First-principles data

Q: What does optB88-vdW//r2SCAN+rVV10 give for the reaction MoOF3* + H2 → MoHOF2* + HF on wurtzite CoO(0001) with 5.7 bridging OH per nm² (a model of cobalt's native oxide), carrying the product of MoOF4 → MoOF3* + F* (surface cell area 1.40 nm²) (remark: not checked against measurements; a lower path may exist; a spin crossing wasn't calculated; the precursor's own reaction is doubtful; the products lie above the transition state; the saddle covers only part of the step; this method nearly closes the oxide's gap)?
A: The activation barrier (from the adsorbed state) is 1.05 eV and the transition-state energy (relative to the separated reactants) is 0.94 eV.

Task: estimate the optB88-vdW//r2SCAN+rVV10 result for the reaction Mo(CO)6 → MoC6O6* (in which its C bonds to the surface's O) on aminated monoclinic HfO2(001), with 3.8 bridging NH2 and 3.8 bridging OH per nm² (1.06 nm² cell) (remark: r2SCAN+rVV10 missed its lab check on barriers; the slab has a lower form).
Answer: activation barrier (from the adsorbed state) 0.63 eV and transition-state energy (relative to the separated reactants) -0.03 eV

Q: What does optB88-vdW//r2SCAN+rVV10 give for the reaction MoF6 → MoF5* + F* at a full inhibitor layer of butanal (bound by butanal → C4H7O* + ½ H2; 4.0 per nm²) on clean (110) facet of W (surface cell area 1.48 nm²) (remark: not checked against measurements; from a constrained structure, not a true saddle; the adsorbed precursor is ionized, so this holds only at about one per cell; the top may be a constrained point on the way into the layer)?
A: The activation barrier (from the adsorbed state) is 0.57 eV.

Q: What does optB88-vdW//r2SCAN+rVV10 give for the reaction Mo(PhEt)2 → Mo(PhEt)* + PhEt (Mo(PhEt)2 = bis(ethylbenzene)molybdenum) on silicon (100) surface, 2×1 dimer reconstruction, with one chlorine atom on each dimer atom (surface cell area 1.18 nm²) (remark: r2SCAN+rVV10 missed its lab check on barriers; a lower path may exist; an electron probably moves on adsorption; from a constrained structure, not a true saddle; its electronic state is in doubt)?
A: The activation barrier (from the adsorbed state) is 2.07 eV.

Task: estimate the r2SCAN+rVV10 result for the reaction Ru(dmbd)(CO)3 → C9H9O3Ru* + H* (by C-H scission, with the H going to the surface's N; Ru(dmbd)(CO)3 = tricarbonyl(2,3-dimethylbutadiene)ruthenium) on bare c-TaN(100) (distorted) (surface cell area 1.54 nm²) (remark: this method missed its lab check on barriers; a structure isn't fully relaxed; includes a rearrangement of the surface; its electronic state is in doubt; the adsorbed molecule has a nearly broken bond; the ideal slab's distortion is peculiar to this cell).
Answer: activation barrier (from the adsorbed state) 1.94 eV

Task: estimate the HSE06-D3(BJ)//r2SCAN+rVV10 result for the reaction AlHMe2 → AlC2H6* + H* (AlHMe2 = hydridodimethylaluminium) on amorphous SiO<sub>2</sub> surface with an OH density of 4.1 nm⁻² (surface cell area 1.45 nm²) (remark: r2SCAN+rVV10 missed its lab check on barriers; one patch of a glass that a learned potential made; the slab has a lower form).
Answer: activation barrier (from the adsorbed state) 1.17 eV and transition-state energy (relative to the separated reactants) -0.20 eV

Task: estimate the rev-vdW-DF2//r2SCAN+rVV10 result for the reaction MoO2(acac)* + H2 → MoHO(OH)(acac)* on a-Ta<sub>2</sub>O<sub>5</sub> (4.7 OH/nm²) bearing O-MoO<sub>2</sub>(acac)* formed by O-H* + MoO<sub>2</sub>(acac)2 → O-MoO<sub>2</sub>(acac)* + Hacac (surface cell area 1.27 nm²) (remark: not checked against measurements; one patch of a glass that a learned potential made; the precursor's own reaction is doubtful; the reference surface relaxed to a lower form; the slab has a lower form).
Answer: activation barrier (from the adsorbed state) 1.60 eV, transition-state energy (relative to the separated reactants) 1.49 eV and reaction energy (from the separated reactants to the adsorbed products) 0.77 eV

Task: estimate the rev-vdW-DF2//r2SCAN+rVV10 result for the reaction Ru(tmm)(CO)3 → Ru(tmm)(CO)2* + CO* (Ru(tmm)(CO)3 = tricarbonyl(trimethylenemethane)ruthenium) at a full inhibitor layer of 1,3-diisopropylimidazol-2-ylidene (bound by IiPr → C9H15N2* + ½ H2; 1.7 per nm²) on bare TiN(100) (1.78 nm² cell) (remark: not checked against measurements; from a constrained structure, not a true saddle; its electronic state is in doubt).
Answer: activation barrier (from the adsorbed state) 1.16 eV